Crystal; Symmetry; System; Functional; Remark; Surface energy γ [J m-2]; observed
AgNO3 phase II; -; (0 0 1)-oriented surface; r2SCAN+rVV10; -; 0.39; -
Ru2B; P-6m2; (20-21)-oriented surface; DFT-r2SCAN; -; 2.90; -
Li4RhH4; I4/m; (1 1 0)-oriented surface; DFT-r2SCAN; -; 0.57; -
NaCu2SbS4; I-4; (101) surface; r2SCAN+rVV10; -; 0.40; -
Pd2CuAg; P4/mmm; (1 0 2)-oriented surface; r2SCAN+rVV10; -; 1.84; -
Hf4Ge2N3; P-3m1; (10-10)-oriented surface; DFT-r2SCAN; -; 1.48; -
Ga2HfS4; P3m1; (10-16)-oriented surface; r2SCAN+rVV10; may be polar; 0.71; -
Pa4Ge3; I-43d; (2 1 1)-oriented surface; DFT-PBEsol; -; 1.63; -
Ba2Ag2ZnO2Se2; Cmce; (510) surface; DFT-r2SCAN; -; 0.58; -
CuMg23Cd7InO32; P1; (0 1 0)-oriented surface; DFT-r2SCAN; may be polar; 1.34; -
Ru5ZnAl7; P-1; (2 3 1)-oriented surface; DFT-r2SCAN; -; 1.97; -
Li4Ir3Al5; Imm2; (010) surface; DFT-r2SCAN; -; 1.28; -
fcc Ni; -; (1 1 0)-oriented surface; DFT-r2SCAN; -; 2.54; Ni (Fm-3m): mean surface energy = 1.73 J/m²
LiSiB6; Cmce; (120) surface; DFT-r2SCAN; -; 2.57; -
Ra3Sn2Te6; R-3c; (01-15)-oriented surface; DFT-r2SCAN; -; 0.26; -
Cs2PdBi2; Cmce; (0 1 0)-oriented surface; r2SCAN+rVV10; -; 0.31; -